PET-OMat-S (machine-learned potential) predicts that the (100) ordered Mg$_{0.2}$Cd$_{0.2}$Zn$_{0.6}$Se surface (space group No. 44) (d$_{slab}$ = 6.1 Å) has a surface energy of 0.34 J/m².

rigid-ion Morse (force field) predicts that the (100) titanium orthosilicate surface (space group No. 65) (d$_{slab}$ = 9.5 Å) has a surface energy of 2.02 J/m².

PBEsol gives the (001) surface of PtPdGeSi (space group P21/m) (12.2 Å film) a surface energy of 1.25 J/m².

PW91 gives the (001) cubic zirconium mononitride surface (d$_{slab}$ = 9.1 Å) (remark: doubtful: it includes the strain energy of another functional's geometry) a surface energy of 1.41 J/m².

r2SCAN+rVV10 gives the (001) NbTi$_{2}$N$_{3}$ surface (space group No. 139) (d$_{slab}$ = 19.2 Å) (remark: doubtful: it includes the strain energy of another functional's geometry) a surface energy of 1.82 J/m².

PBE gives the (001) cubic rubidium tetrahydroborate surface (space group No. 216) (d$_{slab}$ = 17.4 Å) a surface energy of 0.09 J/m².

BLYP gives the (001) FeB-type zirconium monosilicide surface (d$_{slab}$ = 10.6 Å) (remark: doubtful: it includes the strain energy of another functional's geometry) a surface energy of 1.80 J/m².

PET-OMat-S (machine-learned potential) gives the (100) surface of Pt2GaSb (space group Pmn21) (5.7 Å film) a surface energy of 0.87 J/m².

PBE predicts that the (110) CuAuPtRu surface (space group No. 25) (d$_{slab}$ = 6.7 Å) has a surface energy of 1.43 J/m².

PBE predicts that the (11-20) TaSi$_{2}$C$_{2}$Sn surface (space group No. 156) (d$_{slab}$ = 6.2 Å) has a surface energy of 1.42 J/m².

WC gives the (11-20) silicon dicarbide surface (space group No. 164) (d$_{slab}$ = 4.4 Å) (remark: doubtful: it includes the strain energy of another functional's geometry) a surface energy of 2.10 J/m².

LDA gives the (11-20) ordered Cd$_{0.2}$Hg$_{0.8}$Te surface (space group No. 160) (d$_{slab}$ = 4.6 Å) (remark: doubtful: it includes the strain energy of another functional's geometry) a surface energy of 0.23 J/m².